First-principles data

formula  space group  case  functional  remark  E_surf [J/m^2]
BaPd2Bi2  P21/m  (012) surface  DFT-r2SCAN  perhaps lowered by a distortion  0.66
ordered SrZr₀.₇₅Ti₀.₂₅O₃(11-2)  P-1  -  DFT-r2SCAN  -  1.29
HgSn2As2  R-3m  (10-11) surface  r2SCAN+rVV10  perhaps lowered by a distortion  0.50
CrNb₄Si₃(100)  I4/mcm  -  DFT-r2SCAN  -  2.61
NiTeO3  Pnma  (110) surface  r2SCAN+U+rVV10  -  0.87
BeTi₃P₂(013)  Pnma  -  r2SCAN+rVV10  -  1.99
TiRu₂Ge(110)  Fm-3m  -  DFT-r2SCAN  -  2.42
PtLa₂CaO₆(100)  P2₁/c  -  r2SCAN+rVV10  may be polar  1.65